DFT results

Cr1 O1 in P4<sub>2</sub>/mmc, -1.6% biaxial strain parallel to (001) by DFT-r2SCAN → magnetization M 0.00 μ_B/atom
O10 Ti5 V1 in Amm2 by DFT (LDA) → magnetization M 0.11 μ_B/atom